When substitutional sulfur on the nitrogen site (next to 1 Hf and 5 Zr) in ordered Hf₀.₅Zr₁.₅N in Amm2 (1 in 8) is calculated with DFT (r2SCAN) (remark: doubtful), the energy of substitution is 1.27 eV.

We ran hybrid DFT (HSE06) on substitutional strontium on the lanthanum site (6-fold site) in La₃Al₂ in P4/mbm (1 in 18) (remark: doubtful: it includes the strain energy of another functional's geometry) and found that its energy of substitution is 0.72 eV.

When Sb substituting for Te (site 2 of 4) in WMoS2Te2 in Pm (1 in 8) is calculated with optB88-vdW (remark: doubtful: it includes the strain energy of another functional's geometry), the energy of substitution is 1.07 eV.

When substitutional cadmium on the gallium site (site 1 of 3) in InGa₆Sb₇ in P1 (1 in 12) is calculated with DFT (r2SCAN) (remark: doubtful), the energy of substitution is 0.57 eV.

When substitutional indium on the zinc site in Pd₅Zn₂Si in Pbam (1 in 8) is calculated with DFT (r2SCAN), the energy of substitution is 0.21 eV.

We ran vdW-DF3-opt1 on substitutional titanium on the hafnium site (next to 4 Se and 2 Te) in ordered Hf₀.₇₅Zr₀.₂₅Se₁.₂₅Te₀.₇₅ in P1 (1 in 6) and found that its energy of substitution is 0.61 eV.

When substitutional indium on the germanium site in Ba₂GeP₂ in P2₁/c (1 in 8) is calculated with DFT (r2SCAN), the energy of substitution is 0.53 eV.

When substitutional carbon on the phosphorus site (6-fold site) in TiCo₆P₄ in P6̄m2 (1 in 12) is calculated with vdW-DF2 (remark: doubtful: it includes the strain energy of another functional's geometry), the energy of substitution is 1.73 eV.

We ran vdW-DF3-opt1 on substitutional antimony on the silicon site (next to 5 Si, 4 V and 1 W) in VW₂MoSi₈ in P4/mmm (1 in 32) and found that its energy of substitution is 1.73 eV.

We ran DFT-PBEsol on substitutional tin on the niobium site (12-fold site) in Nb₅Se₄ in I4/m (1 in 15) and found that its energy of substitution is 1.74 eV.

We ran DFT (r2SCAN) on substitutional sulfur on the selenium site (next to 3 In and 1 Mg) in MgMnIn₄Se₈ in R3m (1 in 16) (remark: not the ground state) and found that its energy of substitution is -0.22 eV.

We ran r²SCAN+SOC on substitutional copper on the zinc site (site 2 of 2) in Zr₄NiZn₃ in P4/mmm (1 in 12) (remark: doubtful: it includes the strain energy of another functional's geometry) and found that its energy of substitution is 0.37 eV.

When substitutional zinc on the aluminum site in CaF2-type PtAl₂ (1 in 16) is calculated with DFT-PBEsol, the energy of substitution is 0.86 eV.

We ran optB88-vdW on substitutional gallium on the aluminum site in Ti₆Al₂N in P3̄m1 (1 in 6) (remark: doubtful: it includes the strain energy of another functional's geometry) and found that its energy of substitution is -0.16 eV.

When substitutional bismuth on the tellurium site (site 3 of 7) in Cd₃Zn₄Te₇ in P1 (1 in 14) is calculated with DFT (r2SCAN) (remark: doubtful), the energy of substitution is 2.01 eV.

When substitutional zinc on the nickel site (site 1 of 2) in La₄Ni₃O₈ in I4/mmm (1 in 6) is calculated with r²SCAN+rVV10 (remark: doubtful: the cells may be in different spin or electronic states, so their differences needn't come from the stated change), the energy of substitution is -1.37 eV.

When substitutional chlorine on the selenium site in NaCl-type MgSe (1 in 27) is calculated with hybrid DFT (HSE06) (remark: doubtful: it includes the strain energy of another functional's geometry), the energy of substitution is 0.67 eV.

When substitutional silicon on the carbon site in CdC₂O₄ in P2₁/c (1 in 8) is calculated with MS0 (remark: doubtful: it includes the strain energy of another functional's geometry), the energy of substitution is -2.09 eV.

We ran MACE-MPA-0 (machine-learned potential) on substitutional cobalt on the iridium site in ordered Sr₀.₅Ca₀.₅IrSi in P4mm (1 in 8) (remark: doubtful: it relaxed to a cell whose proportions differ from the given one's by over 8%) and found that its energy of substitution is 0.84 eV.

We ran SevenNet-l3i5 (machine-learned potential) on Se substituting for As in BeZnGe2As4 in I-42m (1 in 16) and found that its energy of substitution is -0.47 eV.

When Mn substituting for Pt in Pt3In7 in Im-3m (1 in 12) is calculated with MACE-MPA-0 (machine-learned potential), the energy of substitution is 1.92 eV.

When substitutional aluminum on the boron site in ZrCo₂BSi in I4mm (1 in 5) is calculated with hybrid DFT (HSE06), the energy of substitution is 1.01 eV.

When substitutional nickel on the platinum site in Zr₄PtAg in P4/mmm (1 in 4) is calculated with DFT (r2SCAN), the energy of substitution is 1.55 eV.

When substitutional lithium on the germanium site in rutile GeO₂ (1 in 8) is calculated with MACE-MPA-0 (machine-learned potential), the energy of substitution is 4.94 eV.